Simulation summary

anatase TiO2 (space group I41/amd), Cr on Ti's site, charge 0, spin 1, about C2v symmetry, nucleus: Ti with 6 O at 1.94 to 1.98 Å, 3.75 Å from the atom with the most spin, mean of 2 alike
functional: r²SCAN on HSE06 geometries
remark: not checked against measurements
quadrupole coupling eQVzz/h of ⁴⁷Ti: 9.21 MHz